| crystal | system | functional | remark | result |
|---|---|---|---|---|
| amorphous SiO2 (4.1 F nm⁻²) | etch step (*O)2SiF2 + Cl(g) → (*O)SiClF2 + *O• (Cl• breaking the Si-O back bond, from the Si side; once the site has reacted with 1 HF), at a site where one Si atom starts bonded to F at 1.56, F at 1.57, O at 1.60, O at 1.60 Å, 1.45 nm² cell | transition-state theory on HSE06-D3(BJ)//r2SCAN+rVV10 | this method missed its lab check on barriers; one patch of a glass that a learned potential made; one site of one small amorphous model; semilocal DFT tends to lower or remove radicals' barriers; the surface is metastable, as it has a lower form | log10 of the first-order rate constant in s⁻¹ for reaction of the adsorbed reactant at 25 °C -11.8; log10 of the first-order rate constant in s⁻¹ for reaction of the adsorbed reactant at 250 °C -1.7; log10 of the first-order rate constant in s⁻¹ for reaction of the adsorbed reactant at 600 °C 3.7 |
| Ge(111), with one H on each top Ge atom | reaction Ge-H* + AlMe3 → Ge-AlMe2* + CH4 (ligand exchange on a hydrogen-ended surface), 1.25 nm² cell | transition-state theory on ωB97M-V//r2SCAN+rVV10 with a CCSD(T) cluster correction | not checked against measurements | log₁₀ of the first-order rate constant for reaction from the adsorbed state, in s⁻¹, at 300 °C 2.3; log₁₀ of the first-order rate constant for reaction from the adsorbed state, in s⁻¹, at 400 °C 3.7 |